crystal  space group  method  result
CoFeP  Pnma, #62  r²SCAN+DMFT at 600 K with a fixed double counting  resistivity's change with a tenth of the assumed scattering rate 6 %; paramagnet's electronic thermal conductivity at 600 K by DMFT 6.8 W/(m K)
Pd2PbO4  I41/a, #88  r²SCAN, with independent particles  film's extinction coefficient k at 193 nm 1.38; film's refractive index n at 193 nm 1.76; thickness for an optical density of 3 at 193 nm 78 nm